First-principles data

HSE06 on r²SCAN geometries gives a Ga atom (bonded to 5 O; 3.28 Å from the defect) at an O vacancy (charge +2; the missing O was bonded to 1 In and 2 Ga; nearest metals Ga at 1.7 Å, Ga at 2.3 Å, In at 2.5 Å, Ga at 3.0 Å and Ga at 3.2 Å) in amorphous indium gallium oxide with an atomic In:Ga ratio of 1:5 (remark: such values missed their lab check; a learned potential made the glass) a ⁷¹Ga quadrupolar coupling constant C_Q of 16.4 MHz.